With r²SCAN, we obtain for a neutral Ta vacancy (6-fold site) in Ta2WN3 in P3 (36-atom cell, from the pure elements) a formation energy of -0.10 eV.
Calculations on a neutral zirconium monovacancy ($\mathrm{V_{Zr}}$) (site 1 of 3) in Zr$_{5}$Cu$_{3}$ in P4/mmm (32-atom supercell, Zr-rich conditions) with HSE (remark: doubtful: it includes the strain energy of another functional's geometry) yield a formation energy of 2.07 eV.
Calculations on a neutral xenon interstitial ($\mathrm{Xe_{i}}$) in BeAl$_{2}$Te$_{4}$ in I$\bar{4}$ (pure-element reservoirs, 35-atom supercell) with r2SCAN+D3(BJ) yield a formation energy of 5.13 eV.
With PET-MAD-S 1.6 (machine-learned potential), we obtain for a neutral magnesium monovacancy ($\mathrm{V_{Mg}}$) (site 4 of 7) in Mg$_{14}$YSn in Amm2 (pure-element reservoirs, 32-atom supercell) a formation energy of 1.02 eV.
Calculations on a neutral Cd-on-Te antisite (next to 4 Cd and 2 Sn) in CdSn4Te5 in I4/mmm (50-atom cell, from the pure elements) with r2SCAN+SOC (remark: doubtful: it includes the strain energy of another functional's geometry) yield a formation energy of 1.91 eV.
Calculations on a neutral gallium monovacancy ($\mathrm{V_{Ga}}$) (site 2 of 5) in Ga$_{5}$AlP$_{5}$Sb in Pmm2 (pure-element reservoirs, 24-atom supercell) with GGA-PBEsol (remark: doubtful) yield a formation energy of 4.13 eV.
Calculations on a neutral La vacancy in La2ZrRh4Sb3 in P-4m2 (30-atom cell, from the pure elements) with GGA-PBEsol yield a formation energy of 3.89 eV.
Calculations on a neutral tantalum monovacancy ($\mathrm{V_{Ta}}$) (next to 6 Se) in TaWSSe$_{3}$ in P3m1 (pure-element reservoirs, 36-atom supercell) with r²SCAN (remark: doubtful: it includes the strain energy of another functional's geometry) yield a formation energy of 4.38 eV.
With GGA-PBEsol, we obtain for a neutral niobium monovacancy ($\mathrm{V_{Nb}}$) in a sheet of InNbO$_{3}$ (pure-element reservoirs, 30-atom supercell) a formation energy of 7.26 eV.
Calculations on a neutral zinc monovacancy ($\mathrm{V_{Zn}}$) in YRuZn$_{2}$ in I4/mmm (pure-element reservoirs, 32-atom supercell) with optPBE-vdW (remark: doubtful: it includes the strain energy of another functional's geometry) yield a formation energy of 0.70 eV.
Calculations on a neutral indium-on-gallium antisite ($\mathrm{In_{Ga}}$) (site 1 of 3) in In$_{3}$Ga$_{3}$Al$_{2}$As$_{8}$ in R3m (pure-element reservoirs, 64-atom supercell) with HSE (remark: doubtful: it includes the strain energy of another functional's geometry) yield a formation energy of 0.22 eV.
Calculations on a neutral Pt-on-Rh antisite in RhPtPdSn in Pmmm (32-atom cell, from the pure elements) with r²SCAN yield a formation energy of -0.29 eV.
With GGA-PBEsol, we obtain for a neutral cadmium monovacancy ($\mathrm{V_{Cd}}$) (site 2 of 2) in Cd$_{2}$ZnS$_{3}$ in Pmn2$_{1}$ (pure-element reservoirs, 24-atom supercell) (remark: doubtful) a formation energy of 3.93 eV.
Calculations on a neutral Sb vacancy in BiSbTe in Pnma (24-atom cell, from the pure elements) with LDA (remark: doubtful: it includes the strain energy of another functional's geometry) yield a formation energy of 1.36 eV.
Calculations on a neutral niobium monovacancy ($\mathrm{V_{Nb}}$) in YNbNi$_{2}$Sn$_{2}$ in R3m (pure-element reservoirs, 24-atom supercell) with LAK (remark: doubtful: it includes the strain energy of another functional's geometry) yield a formation energy of 3.02 eV.
With GGA-PBEsol, we obtain for a neutral calcium monovacancy ($\mathrm{V_{Ca}}$) (next to 1 Al, 6 Ca and 7 Mg) in Ca$_{6}$Mg$_{5}$Al in C2/m (pure-element reservoirs, 24-atom supercell) a formation energy of 1.09 eV.
With PET-OMat-S (machine-learned potential), we obtain for a neutral platinum monovacancy ($\mathrm{V_{Pt}}$) (site 2 of 4) in Nb$_{2}$CrPt$_{9}$ in P4/mmm (pure-element reservoirs, 24-atom supercell) a formation energy of 2.00 eV.
Calculations on a neutral As vacancy (site 5 of 5) in Ga3Al3PAs5 in Pm (24-atom cell, from the pure elements) with r²SCAN yield a formation energy of 3.77 eV.
With HSE, we obtain for a neutral Sb vacancy (6-fold site) in MnSb4Se7 in C2/m (36-atom cell, from the pure elements) (remark: not the ground state; doubtful: it includes the strain energy of another functional's geometry) a formation energy of 2.91 eV.
With r²SCAN, we obtain for a neutral Te-on-Se antisite (site 2 of 2) in Ge5S2Se2Te in Cm (30-atom cell, from the pure elements) (remark: doubtful: it includes the strain energy of another functional's geometry) a formation energy of 0.52 eV.
With PET-MAD-S 1.6 (machine-learned potential), we obtain for a neutral mercury monovacancy ($\mathrm{V_{Hg}}$) (site 2 of 7) in Hg$_{7}$ZnSe$_{3}$Te$_{5}$ in Cm (pure-element reservoirs, 48-atom supercell) a formation energy of 1.82 eV.
With HSE, we obtain for a neutral magnesium monovacancy ($\mathrm{V_{Mg}}$) in MgCu$_{2}$ in P6$_{3}$/mmc (36-atom supercell, Cu-rich conditions) (remark: doubtful: it includes the strain energy of another functional's geometry) a formation energy of 1.30 eV.
With GGA-PBEsol, we obtain for a neutral W-on-Mo antisite (site 2 of 8) in WMo9Ge4Si2 in P1 (32-atom cell, from the pure elements) a formation energy of 0.45 eV.
With GGA-PBEsol, we obtain for a neutral phosphorus monovacancy ($\mathrm{V_{P}}$) in Ge$_{3}$P$_{4}$ in P$\bar{4}$3m (28-atom supercell, Ge-rich conditions) a formation energy of 1.55 eV.